Simulation summary

compound & symmetry & case & theory & remark & result \\
\hline
4H-SiC & P6$_3$mc & complex of an O-on-C substitution and an O-on-C substitution, 4H polytype, charge -1, spin 1/2, on the hexagonal site of C and the hexagonal site of C, about C1 symmetry, nucleus: C with 4 Si at 1.87 to 1.94 Å, 1.94 Å from the atom with the most spin & r2SCAN on HSE06 geometries & in a test radical the isotropic part was over 25% off the all-electron value & isotropic HFCC for ¹³C 40.1 MHz; anisotropic ¹³C HFC A$_{aniso}$ (A∥ = A$_{iso}$ + 2A_aniso) 5.13 MHz \\
C & Fd-3m & interstitial H, charge 0, spin 1/2, about D3d symmetry, nucleus: C with 4 C at 1.52 to 1.55 Å, 2.29 Å from the atom with the most spin, mean of 6 alike & DD-PBE0 on HSE06 geometries & - & isotropic HFCC for ¹³C 19.3 MHz; anisotropic ¹³C HFC A$_{aniso}$ (A∥ = A$_{iso}$ + 2A_aniso) 1.71 MHz; spin-up minus spin-down electron count in the atom's Voronoi cell 0.016 electrons \\